Simulation summary

DFT (LDA) gives fluorite-type Sn2Pt a density of states within about 0.4 eV of the Fermi level of 0.379 states/eV per atom. DFT (r2SCAN) gives Ni3Ca5SrSi9 (Amm2, #38) a density of 3.296 g/cm³, a mean distance to the nearest neighbour of 2.593 Å, a lattice constant a of 3.775 Å, a lattice constant b of 18.21 Å, a lattice constant c of 10.51 Å and a mean distance from Ca to its 9 nearest neighbours of 3.224 Å. optPBE-vdW gives CrInCs2Cl6 (Fm-3m, #225) (remark: not the ground state) a magnetic moment of 0.30 μB/atom. DFT (r2SCAN) predicts that a (110)-oriented film of AgY2Mg (about 10 Å thick, with Au for the outermost Ag) has a density of states within about 0.2 eV of the Fermi level of 0.942 states/eV per atom.